First-principles data

crystal  symmetry  system  theory  remark  ⁶⁹Ga isotropic hyperfine coupling [MHz]  ⁶⁹Ga anisotropic hyperfine parameter b (A∥ = a + 2b) [MHz]
wurtzite GaN  P63mc  interstitial Fe, charge +2, spin 2, about Cs symmetry, nucleus: Ga with 4 N at 1.85 to 2.07 Å and 1 Fe at 2.40 Å, 2.4 Å from the atom with the most spin, mean of 2 alike  DD-PBE0 on HSE06 geometries  the isotropic part lacks core polarization  -19.5  0.97